* AuNiSb<sub>2</sub> (P-3m1): PET-OMat-S (machine-learned potential) bulk modulus 92 GPa
* GaAl4As5 (Cm), (010) surface, 8.0 Å film: DFT (PBEsol) electron affinity 4.3 eV